Simulation summary

gallium arsenide (GaAs), Si_Ga–N_As complex, charge 0, spin 1/2, about Cs symmetry, nucleus: As with 1 Si at 2.45 Å and 3 Ga at 2.48 to 2.51 Å, 2.45 Å from the atom with the most spin, mean of 2 alike by r2SCAN on HSE06 geometries (remark: this charge is never the stable one; probably depends on the cell's size) => quadrupole coupling constant e²qQ/h of ⁷⁵As 64.2 MHz, ∫(ρ↑ − ρ↓) dV over the atom's Voronoi cell 0.025 electrons